- IrMnHf2 (Fm-3m): Eliashberg theory (on r²SCAN's linear response, with PBEsol's spin-orbit correction) Sommerfeld coefficient γ in r2SCAN, with any correction for spin-orbit coupling 1.18 mJ/(mol K²), superconducting temperature by anisotropic Eliashberg theory in r2SCAN, with any correction for spin-orbit coupling 0.0 K, electron-phonon coupling λ in r2SCAN, with any correction for spin-orbit coupling 0.06, superconducting temperature by isotropic Eliashberg theory in r2SCAN, with any correction for spin-orbit coupling 0.0 K, product of λ and the phonons' mean square energy 30.9 meV², logarithmic mean energy of the phonons that couple in r2SCAN, with any correction for spin-orbit coupling 18.7 meV
- spinel MgY2Te4, (111) slab: DFT-r2SCAN surface energy 0.53 J/m2
- Ca7Sn3N2 (Cmmm): DFT-r2SCAN formation energy -0.95 eV/atom
- InLuO3 (P63cm): DFT-r2SCAN lattice thermal conductivity along a at 300 K by the Boltzmann equation in r2SCAN 8.84 W/(m K), lattice thermal conductivity along b at 300 K by the Boltzmann equation in r2SCAN 8.84 W/(m K), lattice thermal conductivity along c at 300 K by the Boltzmann equation in r2SCAN 10.70 W/(m K), free path beyond which half of the heat is carried at 300 K by the Boltzmann equation in r2SCAN 115.3 nm, mean lattice thermal conductivity with one isotope of each element at 300 K by the Boltzmann equation in r2SCAN 9.48 W/(m K), share of the heat-carrying phonons' scattering that is by four-phonon collisions at 300 K by the Boltzmann equation in r2SCAN 3.9 %